Calculated properties

[r2SCAN molecular dynamics] clean Cu(110) surface after addition of 11.2 N/nm², recoil ejection of N from the surface, kick along the outward normal to the N atom, which has 4 N-Cu bonds to the surface and is outermost, 0.72 nm² cell at 0 K (remark: not checked against measurements): outward kinetic energy left to the N once it has escaped (estimated after a recoil of 6.331 eV) = 0.45 eV, outward kinetic energy left to the N once it has escaped (estimated after a recoil of 8.034 eV) = 2.32 eV